Simulation summary

With PBEsol on HSE06 geometries, we obtain for the silicon–zirconium complex (Si_Al–Zr_Al) in wurtzite aluminium nitride (space group P6_3mc) (charge 0, spin 1, about C1 symmetry, nucleus: Al with 4 N at 1.84 to 1.91 Å, 3.19 Å from the atom with the most spin) (remark: the isotropic part lacks core polarization) an isotropic ²⁷Al hyperfine coupling a of 5.19 MHz and an axial ²⁷Al hyperfine coupling b (A∥ = a + 2b) of 0.40 MHz.